* orthorhombic (Pca2_1) Hf$_{0.5}$Zr$_{0.5}$O$_2$(001) ferroelectric capacitor with Ti-terminated TiN(111) electrodes at zero bias, 8 cation planes thick, ordered alloy, rock-salt TiN strained to fit the film, abrupt single-domain model, polarization counted from cubic fluorite, with W in place of the metal of the electrode's first plane at its top interface, polarized away from the top interface: LDA on r2SCAN+rVV10 geometries (remark: not checked against measurements; the film became distorted at an interface) out-of-plane electric field in the film (negative when opposite to the polarization) -4.4 MV/cm
* a shorted capacitor of polar (Pca21) Hf0.5Zr0.5O2 (001) between Mo(110) electrodes, 8 cation planes thick, ordered alloy, bcc Mo strained to fit the film, single domain, polarization counted from cubic fluorite, with In in place of all the outermost cations and 1/2 O removed for each outermost cation at its top interface, polarized away from the top interface: r2SCAN+rVV10 (remark: not checked against measurements; an interface reacted) out-of-plane electric field in the film (negative when opposite to the polarization) -10.8 MV/cm
* a shorted capacitor of polar (Pca21) Hf0.5Zr0.5O2 (001) between W(110) electrodes, 8 cation planes thick, ordered alloy, bcc W strained to fit the film, abrupt single-domain model, polarization counted from cubic fluorite, with Mg in place of all the outermost cations and 1 O removed for each outermost cation at its top interface, polarized toward the top interface: LDA on r2SCAN+rVV10 geometries (remark: not checked against measurements; the film became distorted at an interface) out-of-plane electric field in the film (negative when opposite to the polarization) 3.8 MV/cm